DFT results

Q: What does RPBE//rev-vdW-DF2 give for MoO2F adsorbed on Si-precovered Mo(110) with 16.9 Si atoms per nm² (1.12 nm² surface supercell) (remark: the same calculation in rev-vdW-DF2 missed its lab check on clean surfaces; the surface itself rearranges; the layer rearranges into a higher form than its reference, and a lower one may exist; an adsorbed state may be short-lived)?
A: The adsorption energy (negative if bound) is -1.78 eV and the change in adsorption energy from the clean surface (positive if weaker) is 2.04 eV.

Q: What does HSE06-D3//r2SCAN+rVV10 give for CoCp(CO)2 adsorbed on bare AlN(10-10) (intact molecule, surface coverage 1.08 nm^-2) (remark: not checked against measurements)?
A: The adsorption energy (negative if bound) is -3.67 eV.

Q: What does r2SCAN+rVV10 give for CO on amorphous SiO2 with 4.1 Si-CH3 groups/nm² (intact molecule, surface coverage 0.69 nm^-2) (remark: not checked against measurements; one small patch, and a learned potential made the glass)?
A: The adsorption energy (negative if bound) is -0.21 eV.

Q: What does r2SCAN+rVV10//rev-vdW-DF2 give for TiF4(ads) on TiSi2(111) (C54 phase, Si termination) with a precoverage of 8.8 Si/nm² (1.36 nm² surface supercell) (remark: the same calculation in rev-vdW-DF2 missed its lab check on clean surfaces)?
A: The adsorption energy (negative if bound) is -0.33 eV and the change in adsorption energy from the clean surface (positive if weaker) is -0.05 eV.

Task: estimate the ωB97M-V//r2SCAN+rVV10 result for RuCp2 adsorbed on amorphous Al2O3 with 7.2 OH per nm² (intact molecule, surface coverage 0.90 nm^-2) (remark: not checked against measurements; one small patch, and a learned potential made the glass; the surface is metastable, as it has a lower form).
Answer: adsorption energy (negative if bound) -0.94 eV

Task: estimate the ωB97M-V//r2SCAN+rVV10 result for CO adsorbed on bare β-Si3N4(0001) (coverage 0.67 per nm², intact) (remark: not checked against measurements; the surface is metastable, as it has a lower form).
Answer: adsorption energy (negative if bound) -1.63 eV

Task: estimate the RPBE-D3//r2SCAN+rVV10 result for H2S/hydroxylated β-Ga2O3(010) with terminal and bridging OH coverages of 5.8 and 5.8 nm⁻² respectively (intact molecule, surface coverage 0.73 nm^-2) (remark: not checked against measurements).
Answer: adsorption energy (negative if bound) -0.52 eV

Q: What does ωB97M-V//r2SCAN+rVV10 give for HBr on Si(100)-(2×1) with each dimer atom capped by a single Cl (intact molecule, surface coverage 0.85 nm^-2) (remark: not checked against measurements)?
A: The adsorption energy (negative if bound) is -0.17 eV.

Task: estimate the optB88-vdW//rev-vdW-DF2 result for C2H2 adsorbed on the N/Ti-terminated TiN(100) surface (remark: the same calculation in rev-vdW-DF2 missed its lab check).
Answer: adsorption energy (negative if bound) -0.67 eV and formation energy (against CH4(g) and H2(g)) 3.76 eV

Task: estimate the rev-vdW-DF2 result for Ru(cod)(CO)3 adsorbed on Ru(0001) (cod: 1,5-cyclooctadiene) (remark: this method missed its lab check; a ligand is bound by another atom than usual).
Answer: adsorption energy (negative if bound) -4.11 eV and formation energy (against Ru(s), CH4(g), H2O(g) and H2(g)) 9.76 eV

Q: What does RPBE-D3//r2SCAN+rVV10 give for TiI4/anatase-TiO2(101), clean surface (intact molecule, surface coverage 0.86 nm^-2) (remark: not checked against measurements)?
A: The adsorption energy (negative if bound) is -1.37 eV.

Task: estimate the ωB97M-V//r2SCAN+rVV10 result for Ti(NMe2)4 adsorbed on a free monolayer of MoS2 (intact molecule, surface coverage 0.72 nm^-2) (remark: not checked against measurements).
Answer: adsorption energy (negative if bound) -0.81 eV

Task: estimate the optB88-vdW//rev-vdW-DF2 result for MoH2Cp2 adsorbed on Si-terminated hexagonal MoSi2(10-11) (remark: the same calculation in rev-vdW-DF2 missed its lab check).
Answer: adsorption energy (negative if bound) -1.34 eV and formation energy (against Mo(s), CH4(g) and H2(g)) 10.44 eV

Q: What does RPBE//rev-vdW-DF2 give for the NO adsorbate on the silicon-terminated (111) face of CoSi2 already covered by 16.1 additional silicon atoms per square nanometer (1.12 nm² surface supercell) (remark: the same calculation in rev-vdW-DF2 missed its lab check on clean surfaces)?
A: The adsorption energy (negative if bound) is -0.26 eV and the change in adsorption energy from the clean surface (positive if weaker) is 0.77 eV.

Q: What does RPA@PBEsol//r2SCAN+rVV10 give for HCl adsorbed on amorphous HfO2 with 6.7 F per nm² (coverage 0.84 per nm², intact) (remark: not checked against measurements; one small patch, and a learned potential made the glass; the surface is metastable, as it has a lower form; at best metastable, as a reacted form is lower in r2SCAN+rVV10)?
A: The adsorption energy (negative if bound) is -0.49 eV.

Q: What does r2SCAN+rVV10//rev-vdW-DF2 give for CH3C(CH2)OH adsorbed on the Ir (211) facet (remark: the same calculation in rev-vdW-DF2 missed its lab check)?
A: The adsorption energy (negative if bound) is -2.47 eV and the formation energy (against CH4(g), H2O(g) and H2(g)) is 1.25 eV.

Task: estimate the RPBE-D3//r2SCAN+rVV10 result for Si(OEt)4 adsorbed on Ge(100)-(2×1), with one Cl on each dimer atom (coverage 0.78 per nm², intact) (remark: not checked against measurements).
Answer: adsorption energy (negative if bound) -0.52 eV

Q: What does r2SCAN+rVV10 give for SiMe3Cl adsorbed on bare hexagonal La2O3(0001) (intact molecule, surface coverage 0.83 nm^-2) (remark: not checked against measurements; at best metastable, as a reacted form is lower in r2SCAN+rVV10)?
A: The adsorption energy (negative if bound) is -0.58 eV.

Q: What does rev-vdW-DF2 give for HBr on clean Rh(111) (intact molecule, surface coverage 1.01 nm^-2) (remark: the same calculation in r2SCAN+rVV10 missed its lab check; at best metastable, as a reacted form is lower in r2SCAN+rVV10)?
A: The adsorption energy (negative if bound) is -0.46 eV.

Q: What does HSE06-D3//r2SCAN+rVV10 give for WF6 adsorbed on hydroxylated bixbyite Y2O3(111), with 3.1 bridging OH per nm² (coverage 0.52 per nm², intact) (remark: not checked against measurements; a bond of the surface opens)?
A: The adsorption energy (negative if bound) is -3.55 eV.

Task: estimate the vdW-DF2 result for CF3COOH on H-precovered Co(0001) at one monolayer, H in fcc hollows (intact molecule, surface coverage 1.19 nm^-2) (remark: not checked against measurements; at best metastable, as a reacted form is lower in r2SCAN+rVV10).
Answer: adsorption energy (negative if bound) -0.32 eV

Q: What does RPBE-D3//r2SCAN+rVV10 give for 3-hexyne adsorbed on diamond(100)-(2×1), with one H on each dimer atom (intact molecule, surface coverage 0.99 nm^-2) (remark: not checked against measurements)?
A: The adsorption energy (negative if bound) is -0.52 eV.

Q: What does rev-vdW-DF2 give for Al(C2H5)3* on Al-terminated θ-CuAl2(001) with 21.9 Cu* per nm² already present (1.46 nm² surface supercell) (remark: this method missed its lab check on clean surfaces; the surface itself rearranges; the layer rearranges into a lower form than its reference; an adsorbed state may be short-lived; the layer has a lower arrangement that the search missed; the layer is metastable)?
A: The adsorption energy (negative if bound) is -1.88 eV and the change in adsorption energy from the clean surface (positive if weaker) is -0.65 eV.

Task: estimate the rev-vdW-DF2 result for CH3NH2 adsorbed on the Al/Ni-terminated NiAl(110) surface (remark: this method missed its lab check).
Answer: adsorption energy (negative if bound) -1.08 eV and formation energy (against CH4(g), NH3(g) and H2(g)) -0.04 eV

Q: What does HSE06-D3//r2SCAN+rVV10 give for acetic acid adsorbed on hydroxylated wurtzite ZnO(10-10), with 3.0 terminal OH, 3.0 bridging OH and 3.0 H2O per nm² (intact molecule, surface coverage 0.75 nm^-2) (remark: not checked against measurements; at best metastable, as a reacted form is lower in r2SCAN+rVV10)?
A: The adsorption energy (negative if bound) is -0.87 eV.

Task: estimate the rev-vdW-DF2//r2SCAN+rVV10 result for AlEt3 adsorbed on bare Cu2O(111) (coverage 0.81 per nm², intact) (remark: not checked against measurements; distant slab atoms move, so it may depend on the cell's size; counts from the monomer, though the vapour can be largely dimers; the surface is metastable, as it has a lower form; at best metastable, as a reacted form is lower in r2SCAN+rVV10).
Answer: adsorption energy (negative if bound) -2.52 eV

Task: estimate the optB88-vdW//rev-vdW-DF2 result for Al(Me-amd)Cl2 surface species on Al/Ir-terminated IrAl(110) (Me-amd: N,N'-dimethylacetamidinate) (remark: the same calculation in rev-vdW-DF2 missed its lab check).
Answer: adsorption energy (negative if bound) -2.15 eV and formation energy (against Al(s), CH4(g), NH3(g), HCl(g) and H2(g)) -1.56 eV

Task: estimate the rev-vdW-DF2 result for Cu(iPr-amd) adsorbed on Cu(111) (iPr-amd: N,N'-diisopropylacetamidinate) (remark: this method missed its lab check).
Answer: adsorption energy (negative if bound) -2.94 eV and formation energy (against Cu(s), CH4(g), NH3(g) and H2(g)) 6.64 eV

Task: estimate the rev-vdW-DF2 result for AlH(CH3)2 on Al/Sc-terminated Al3Sc(111) with 16.4 preadsorbed Al atoms/nm² (1.16 nm² surface supercell) (remark: this method missed its lab check on clean surfaces; the surface itself rearranges; the layer rearranges into a lower form than its reference; an adsorbed state may be short-lived).
Answer: adsorption energy (negative if bound) -1.55 eV and change in adsorption energy from the clean surface (positive if weaker) 0.08 eV

Q: What does r2SCAN+rVV10 give for SiMe3(NHSiMe3) adsorbed on bare Pt(111) (intact molecule, surface coverage 0.94 nm^-2) (remark: this method missed its lab check; at best metastable, as a reacted form is lower in r2SCAN+rVV10)?
A: The adsorption energy (negative if bound) is -1.13 eV.

Task: estimate the HSE06-D3//r2SCAN+rVV10 result for HBr adsorbed on bare In0.5Ga0.5As(110) (coverage 0.69 per nm², intact) (remark: the same calculation in r2SCAN+rVV10 missed its lab check; the alloy is an ordered stand-in; at best metastable, as a reacted form is lower in r2SCAN+rVV10).
Answer: adsorption energy (negative if bound) -0.49 eV